* reaction [Ga(C2H4NO2)(H2O)4]²⁺ ⇌ [Ga(C2H4NO2)(OH)(H2O)3]⁺ + H⁺ in aqueous solution, ligand, in any protonation state: glycinate: DLPNO-CCSD(T)/CBS//B3LYP-D4 plus ωB97M-V/SMD solvation with no outer waters and a literature proton hydration energy (remark: the same calculation in ωB97M-V/SMD missed its lab check; the method's mean absolute error on like measurements is 4.4 log units) pKa at 25 °C -1.3
* α-Al2O3 (R-3c), In_{Al}, charge +1, spin 1/2, about C1 symmetry, nucleus: Al with 6 O at 1.82 to 2.00 Å, 1.86 Å from the atom with the most spin: r2SCAN on HSE06 geometries (remark: the isotropic part lacks core polarization) isotropic ²⁷Al hyperfine coupling a -20.3 MHz, axial ²⁷Al hyperfine coupling b (A∥ = a + 2b) 0.51 MHz
* isolated neutral Xe–Bi atom pair, head-on impact, CM-frame energies, lowest electronic state obtained: scalar-relativistic MP2 (remark: not checked against measurements; lacks spin-orbit coupling, which matters here) distance of closest approach (at 1 eV) 2.946 Å, distance of closest approach (at 3 eV) 2.457 Å, distance of closest approach (at 10 eV) 2.041 Å, distance of closest approach (at 30 eV) 1.707 Å, distance of closest approach (at 100 eV) 1.356 Å
* uncovered W(110) substrate, one impact of a neutral 15 eV Ar atom, incident along the normal, on a line that passes 0.87 Å from W at the top and 0.84 Å from W 2.1 Å below the top, slab at 0 K, at the moment of the greatest force on the projectile: RPBE on r2SCAN geometries (remark: not checked against measurements; one trajectory, not a mean) potential energy (relative to the slab at rest and the projectile far away) 11.56 eV
* one W atom on free-standing graphene with a six-atom hole (one ring): r2SCAN+rVV10 (remark: this method missed its lab check) binding energy (at its deepest site, against the free atom, positive if bound) 8.79 eV, energy relative to bulk W (at its deepest site) -0.43 eV, energy relative to an adatom on the pristine sheet (at its deepest site) -8.19 eV
* α-quartz SiO2(10-10) with 7.6 vicinal silanols per nm², etch step (*O)3SiF + HF(g) + H2O(g) → (*O)2SiF2 + *OH + H2O(g) (HF breaking the Si-O back bond, with H2O as the proton's relay), surface unit cell of 1.31 nm²: transition-state theory on ωB97M-V//r2SCAN+rVV10 (remark: r2SCAN+rVV10 missed its lab check on barriers; a higher saddle may lie on the way; a lower path may exist; the reference surface relaxed to a lower form) log10 of the rate constant of crossing the barrier in s⁻¹ (from the adsorbed state, 25 °C) -16.3, log10 of the rate constant of crossing the barrier in s⁻¹ (from the adsorbed state, 250 °C) -4.5, log10 of the rate constant of crossing the barrier in s⁻¹ (from the adsorbed state, 600 °C) 1.7
* dissociative electron ionisation of an isolated Zn(OH)2 molecule into Zn(OH)⁺, neutral OH and 2 outgoing electrons: ωB97M-V//ωB97X-D3(BJ) (remark: not checked against measurements) thermochemical threshold energy at 0 K 12.84 eV
* Ta in place of one Ir atom 3.8 Å below the Ir(100) surface: rev-vdW-DF2 (remark: this method missed its lab check on pure metals; the real surface reconstructs, unlike this one) substitution energy (Ta taken from solid Ta, Ir returned to solid Ir) -1.91 eV
* reaction Ti(NH2)CpCl2* → Ti(HCl)Cp(NH)Cl* on N/Ti-terminated TiN(100): rev-vdW-DF2 (remark: this method puts whole depositions too far uphill) reaction energy (each species adsorbed separately) 4.32 eV
* ZnInGaO4 (R3m), vanadium (V, which isn't a vacancy) on Ga's site: HSE06 hybrid DFT (remark: this method missed its lab check on levels) zero phonon line (electron capture at charge +2) 1.83 eV, relaxation energy (electron capture at charge +2) 0.98 eV, mean phonon energy (electron capture at charge +2) 89 meV, lower bound on the Huang Rhys factor (electron capture at charge +2) 11.0, classical barrier to nonradiative capture (electron capture at charge +2) 0.19 eV, emission peak if radiative (electron capture at charge +2) 0.86 eV
* a single Mo adatom on one layer of pseudomorphic W on Mo(110): r2SCAN+rVV10 (remark: the added element's arrangement is assumed) distance to the nearest W atom (at the easiest hop's saddle) 2.38 Å, height above the clean surface's outermost atom (at the easiest hop's saddle) 1.88 Å, Bader charge (at the easiest hop's saddle) -0.01 e, magnitude of its Hirshfeld spin moment (at the easiest hop's saddle) 0.00 μB
* free-standing ZrO2 slab (parent phase: polar orthorhombic Pca21, orientation: (111), cation layers: 5), c as polar axis, positive polar surface functionalized with NH2⁻ and negative one with H⁺, areal density 1 per 46 Å² each: r2SCAN+rVV10 (remark: not checked against measurements; sensitive to the arrangement of H; the k-mesh can miss a band edge) electron affinity (from the bulk band edge, polarization's positive face) 2.14 eV, electron affinity (from the bulk band edge, polarization's negative face) 2.09 eV
* sinoite (Si2ON2), F_{O}: DD-RSH-CAM (remark: the carriers may be the host's own; a further charge may be stable; this method missed its lab check) highest stable charge 1 e, lowest stable charge -1 e
* amorphous Si3N4 with 4.3 NH2 and 4.3 NH per nm², reaction [C4H7O2]* + Ru(tmm)(CO)3 → [C4H7O2]Ru(tmm)(CO)2* + CO (Ru(tmm)(CO)3 = tricarbonyl(trimethylenemethane)ruthenium) at a full inhibitor layer of butanoic acid (bound by nPrCOOH + NH2* → C4H7O2* + NH3; 4.3 per nm²), 1.16 nm² cell: r2SCAN+rVV10 (remark: not checked against measurements; its edge-sharing tetrahedra may be unusually reactive; one patch of a glass that a learned potential made; the slab has a lower form) transition-state energy (relative to the separated reactants) 1.72 eV, activation barrier (from the adsorbed state) 2.28 eV, reaction energy (from the separated reactants to the adsorbed products) 1.65 eV, reaction energy (from the separated reactants to the separated products) 1.48 eV
* gaseous TaCl4(OSiMe3), name: tetrachloro(trimethylsiloxo)tantalum: ωB97M-V without VV10//ωB97X-D3(BJ) dipole moment 4.32 D
* Rh-for-Ti substitution in amorphous Ti42C17N41, averaged over sites: r2SCAN meta-GGA (remark: not checked against measurements; a learned potential made the glass) substitution energy (against bulk Rh and bulk Ti) 3.57 eV
* cubic Sc2O3 (Ia-3), Mo on Sc's site, on the 8a site with 6 O neighbours at a mean 2.12 Å, with the pure elements as reservoirs: HSE06 hybrid DFT (remark: a hybrid suits this metal reservoir poorly; not checked against measurements) formation energy with Fermi level at valence band top (charge -1) 10.79 eV
* Ir-for-Ta substitution in amorphous Ta4N5, averaged over sites: PBEsol on r2SCAN geometries (remark: not checked against measurements; a learned potential made the glass) substitution energy (against bulk Ir and bulk Ta) 2.62 eV
* a-In–Ga–Zn–O with cation ratio In:Ga:Zn = 1:4:1, Ga atom (bonded to 5 O; to 4 O without the defect; 3.27 Å from the defect) at an O vacancy (charge +2; the missing O was bonded to 3 Ga; nearest metals Ga at 1.8 Å, Ga at 2.1 Å, Ga at 2.3 Å, In at 2.8 Å and Ga at 3.3 Å): HSE06 on r2SCAN geometries (remark: such values missed their lab check; a learned potential made the glass; includes a lasting rearrangement of the glass) quadrupole coupling C_Q of ⁷¹Ga -13.6 MHz
* bare (-111) surface of monoclinic HfO2, Cl atom (bonded to Hf) of intact adsorbed HfCl4, 0.76 nm⁻² coverage: r2SCAN+rVV10 (remark: partly dissociated, with a bond stretched by over 18%) bond length Cl-Hf 2.33 Å, height above the adsorbate-free surface's top heavy atom 3.5 Å
* the gas-phase ion-pair formation e⁻ + AlFCl2 → AlCl2⁺ + F⁻ + e⁻: B2GP-PLYP-D3(BJ)//ωB97X-D3(BJ) (remark: not checked against measurements) thermochemical threshold energy at 0 K 11.01 eV
* amorphous Ta2O5 surface with an OH density of 4.7 nm⁻², reaction [C4H9S]* + Ru(tmm)(CO)3 → [C4H9S]Ru(tmm)(CO)2* + CO (Ru(tmm)(CO)3 = tricarbonyl(trimethylenemethane)ruthenium) at a full inhibitor layer of butanethiol (bound by BuSH + OH* → C4H9S* + H2O; 3.1 per nm²), less one molecule per cell,, 1.27 nm² surface unit cell, gas-phase pressure of 10 Pa: transition-state theory on optB88-vdW//r2SCAN+rVV10 (remark: not checked against measurements; an unconfirmed saddle; one patch of a glass that a learned potential made; the slab has a lower form; with estimated vibrations) log10 of the rate constant of the reaction from the adsorbed state in s⁻¹ (250 °C) -6.3
* isolated neutral Cr–Au atom pair, lowest-energy electronic solution found, classical scattering integral over the repulsive part of the pair potential, Au impact on Cr at rest, energy as E_lab: scalar-relativistic r2SCAN (remark: not checked against measurements) nuclear stopping cross section (at 479 eV) 693 eV Å², nuclear stopping cross section (at 1436 eV) 1320 eV Å², nuclear stopping cross section (at 4788 eV) 2510 eV Å², nuclear stopping cross section (at 14364 eV) 4130 eV Å²
* Al (Fm-3m), Fe on Al's site: DFT (PBEsol) (remark: this method missed its lab check) change in formation energy at a hydrostatic volume change of -1.5% -103 meV, change in formation energy at -2% biaxial strain in the (111) plane -146 meV, change in formation energy at -1% strain under uniaxial stress along [100] -17 meV, change in formation energy at +1% strain under uniaxial stress along [100] 25 meV